According to LDA, a stack of 3 MoS2 monolayers arranged AbA, BcB, CaC from bottom to top (sites labeled bottom to top, uppercase for anions, carriers induced equally by top and bottom gates, Fermi-Dirac occupations at 300 K, frozen geometry) (remark: not checked against measurements) has a fraction of carriers in layer 1 from the bottom at a hole density of 3×10¹³ cm⁻² of 0.16, a fraction of carriers in layer 2 from the bottom at a hole density of 3×10¹³ cm⁻² of 0.54, a fraction of carriers in layer 3 from the bottom at a hole density of 3×10¹³ cm⁻² of 0.30, a fraction of carriers in layer 1 from the bottom at a hole density of 1×10¹³ cm⁻² of 0.15, a fraction of carriers in layer 2 from the bottom at a hole density of 1×10¹³ cm⁻² of 0.56 and a fraction of carriers in layer 3 from the bottom at a hole density of 1×10¹³ cm⁻² of 0.29.
According to rev-vdW-DF2, a 4-layer stack of BN in Ab Bc Ab Bc stacking (sites labeled bottom to top, uppercase for anions, carriers induced equally by top and bottom gates, Fermi-Dirac occupations at 300 K, frozen geometry) (remark: not checked against measurements) has a fraction of carriers in layer 1 from the bottom at a hole density of 3×10¹³ cm⁻² of 0.46, a fraction of carriers in layer 2 from the bottom at a hole density of 3×10¹³ cm⁻² of 0.04, a fraction of carriers in layer 3 from the bottom at a hole density of 3×10¹³ cm⁻² of 0.20, a fraction of carriers in layer 4 from the bottom at a hole density of 3×10¹³ cm⁻² of 0.29, a fraction of carriers in layer 1 from the bottom at a hole density of 1×10¹³ cm⁻² of 0.49 and a fraction of carriers in layer 2 from the bottom at a hole density of 1×10¹³ cm⁻² of 0.06.
According to LDA, a 4-layer WS2 slab with the stacking sequence AbA BcB AbA BcB (sites labeled bottom to top, uppercase for anions, carriers induced equally by top and bottom gates, Fermi-Dirac occupations at 300 K, frozen geometry) (remark: not checked against measurements) has a fraction of carriers in layer 1 from the bottom at a hole density of 3×10¹³ cm⁻² of 0.15, a fraction of carriers in layer 2 from the bottom at a hole density of 3×10¹³ cm⁻² of 0.37, a fraction of carriers in layer 3 from the bottom at a hole density of 3×10¹³ cm⁻² of 0.33, a fraction of carriers in layer 4 from the bottom at a hole density of 3×10¹³ cm⁻² of 0.16, a fraction of carriers in layer 1 from the bottom at a hole density of 1×10¹³ cm⁻² of 0.12 and a fraction of carriers in layer 2 from the bottom at a hole density of 1×10¹³ cm⁻² of 0.41.